First-principles data

compound & space group & method & density of states at the Fermi level [per eV per atom] \\
\hline
cubic V-Ni-Pt compound VNi$_{4}$Pt & F$\bar{4}$3m, cubic & DFT-r2SCAN & 0.57 \\
orthorhombic scandium zirconium phosphide Sc$_{4}$ZrP$_{5}$ & Immm, orthorhombic & DFT-r2SCAN & 0.19 \\
Ca2Zn2Ga & C2/m & DFT-r2SCAN & 0.53 \\
Ti2Ir2Cu2GaAl & P-4m2 & DFT-r2SCAN & 0.82 \\
orthorhombic Sr-Pd-Ag compound Sr$_{4}$Pd$_{3}$Ag & Pmm2, orthorhombic & DFT-r2SCAN & 0.35 \\
monoclinic iron tantalum selenide FeTaSe$_{2}$ & P2$_{1}$/c, monoclinic & r2SCAN+rVV10 & 0.15 \\
cubic Nb-Mo-Mn compound Nb$_{2}$MoMn & Fm$\bar{3}$m, cubic & DFT-r2SCAN & 0.39 \\
monoclinic sodium copper fluoride NaCu$_{4}$F$_{8}$ & C2/m, monoclinic & r2SCAN+U & 0.95 \\
TiRhCuZn & F-43m & DFT-r2SCAN & 0.82 \\
TmCu2Ge2 & I4/mmm & DFT-r2SCAN & 0.19 \\
orthorhombic copper gold silicide Cu$_{2}$Au$_{2}$Si & Fmm2, orthorhombic & DFT-r2SCAN & 0.14 \\
orthorhombic Er-Ni-Sn compound Er$_{2}$NiSn$_{6}$ & Cmmm, orthorhombic & DFT-r2SCAN & 0.31 \\
orthorhombic magnesium iron boride MgFe$_{2}$B$_{4}$ & Immm, orthorhombic & DFT-r2SCAN & 0.25 \\
MnRh6Zn & P4/mmm & DFT-r2SCAN & 1.03 \\
tetragonal Ti-V-Al compound Ti$_{2}$VAl & P4/mmm, tetragonal & DFT-r2SCAN & 0.99 \\
orthorhombic Sr-Ir-In compound SrIrIn$_{4}$ & Cmcm, orthorhombic & DFT-r2SCAN & 0.43 \\